Simulation summary

a vacuum-separated Hf0.5Zr0.5O2 (111) slab containing 5 cation layers and constructed from the monoclinic structure (space group P21/c) (Hf and Zr in alternate planes, with 1 × (O replaced by 2 Cl) on each face per 49 Å² cell) was studied in r²SCAN on r²SCAN+rVV10 geometries (remark: not checked against measurements), where its surface energy (mean of both faces, relative to the crystal and free HCl and H2O at 0 K) equals 0.91 J/m2, its energy relative to the bulk monoclinic (P21/c) phase and free HCl and H2O at 0 K equals 278.6 meV per cation, its energy change from the bare film (per O replaced by 2 Cl, taking up HCl and giving off H2O, negative if favorable) equals -1.527 eV and its magnitude of the difference between its faces' vacuum levels equals 0.01 eV.